[hybrid DFT (HSE06)] Ba0.754Ca0.246O (space group Fm-3m), random alloy: calculated band gap = 3.63 eV
[hybrid DFT (HSE06)] Al0.369Ga0.631P (space group F-43m), random substitutional alloy: calculated band gap = 2.27 eV
[r²SCAN+rVV10] orthorhombic SiS2: calculated band gap = 3.09 eV
[hybrid DFT (HSE06)] Ca4BiPO (space group I4/mmm), random substitutional alloy: calculated band gap = 1.64 eV
[hybrid DFT (HSE06)] SnS0.5Te0.5 (space group Pnma), random substitutional alloy: calculated band gap = 1.07 eV
[hybrid DFT (HSE06)] Zn0.75Cd0.25Te (space group P6_3mc), random substitutional alloy: calculated band gap = 2.10 eV
[hybrid DFT (HSE06)] CuIn0.1Sc0.9O2 (space group R-3m), random substitutional alloy: calculated band gap = 3.62 eV
[hybrid DFT (HSE06)] Sb0.5Bi1.5Se3 (space group Pnma), random substitutional alloy: calculated band gap = 1.48 eV
[hybrid DFT (HSE06)] CaMo0.75Mn0.25O3 (space group Pnma), random substitutional alloy: calculated band gap = 0.96 eV
[hybrid DFT (HSE06)] Al0.5Sc0.5F3 (space group R-3c), random substitutional alloy: calculated band gap = 8.97 eV
[hybrid DFT (HSE06)] Cd0.114Mg0.886Se (space group F-43m), random substitutional alloy: calculated band gap = 3.33 eV
[r²SCAN+U+rVV10] orthorhombic CrF5 (space group Pbcm): calculated band gap = 1.08 eV
[hybrid DFT (HSE06)] CuAl0.875Ga0.125Te2 (space group I-42d), random substitutional alloy: calculated band gap = 1.94 eV
[DFT (r2SCAN)] lautite (CuAsS) (space group Pnma): calculated band gap = 0.00 eV
[hybrid DFT (HSE06)] La0.75Y0.25NbO4 (space group C2/c), random substitutional alloy: calculated band gap = 5.33 eV
[r²SCAN+rVV10] rhombohedral NaTlSn2F6 (space group R3): calculated band gap = 3.45 eV